First-principles data

hybrid DFT (HSE06) gives an Al atom (bonded to 3 N at 1.76 to 1.89 Å; 2.2 Å from the defect's centre; 1.0 Å into the Al0.25Ga0.75N from the interface at the N face (000-1) of Al0.25Ga0.75N) at an N vacancy (charge +3; 3.3 Å into the Al0.25Ga0.75N from the interface at the N face (000-1) of Al0.25Ga0.75N) in a stack of Si3N4/Al0.25Ga0.75N structure with polar interfaces (remark: one small model of the interface) an Al IAO charge (ground state) of 1.07 e.
hybrid DFT (HSE06) predicts that an Al atom (bonded to 3 As at 2.43 to 2.46 Å and 1 Ga at 2.56 Å; bonded to the added Ga; 3.6 Å into the Al0.25Ga0.75As from the interface) at Ga on As's site (charge 0; spin moment 2 μB; 4.9 Å into the Al0.25Ga0.75As from the interface) in a stack of coherent epitaxial film of Al0.25Ga0.75As on the (001) surface of GaAs (remark: one small model of the interface; the alloy is an ordered stand-in) has an Al IAO charge (ground state) of 0.28 e.